First-principles data

r2SCAN meta-GGA run on AgBiW2O8 (space group No. 12) (remark: has imaginary modes) finished: highest longitudinal-optic (LO) polar mode frequency = 936 cm⁻¹
r2SCAN+U and HSE06 run on CsCrP2O7 (space group No. 14) finished: highest longitudinal-optic (LO) polar mode frequency = 1274 cm⁻¹
r2SCAN meta-GGA run on antifluorite Li2Te finished: highest longitudinal-optic (LO) polar mode frequency = 334 cm⁻¹
r2SCAN+U and HSE06 run on rutile NiF2 finished: highest longitudinal-optic (LO) polar mode frequency = 556 cm⁻¹
r2SCAN and r2SCAN+rVV10 run on Ag2BeSnSe4 (space group No. 82) finished: highest longitudinal-optic (LO) polar mode frequency = 484 cm⁻¹
r2SCAN meta-GGA run on ZnGeAsP (space group No. 9) finished: highest longitudinal-optic (LO) polar mode frequency = 385 cm⁻¹
r2SCAN+rVV10 and HSE06 run on Rb2CoSe2 (space group No. 72) finished: highest longitudinal-optic (LO) polar mode frequency = 247 cm⁻¹
r2SCAN meta-GGA run on SrLa4Al4TiO15 (space group No. 65) finished: highest longitudinal-optic (LO) polar mode frequency = 783 cm⁻¹
r2SCAN and PBEsol run on Gd4Al4O11 (space group No. 6) finished: highest longitudinal-optic (LO) polar mode frequency = 742 cm⁻¹
r2SCAN meta-GGA run on ErCuS2 (space group No. 62) finished: highest longitudinal-optic (LO) polar mode frequency = 372 cm⁻¹
r2SCAN meta-GGA run on Ca2ScAlS5 (space group No. 36) finished: highest longitudinal-optic (LO) polar mode frequency = 537 cm⁻¹
r2SCAN meta-GGA run on SrMg2V2O8 (space group I41cd) finished: highest longitudinal-optic (LO) polar mode frequency = 948 cm⁻¹